| crystal | symmetry | case | functional | result |
|---|---|---|---|---|
| rhombohedral BiGeTe3 | R-3 | - | DD-r2SCANH | computed band gap 0.89 eV |
| orthorhombic CdS2SeZn2 | C222 | (001) in-plane biaxial strain of +1.5% | PET-MAD-S 1.6 (machine-learned potential) | strain energy Es 3.055 meV atom⁻¹; mean in-plane normal stress in the tension-positive convention 1.602 GPa |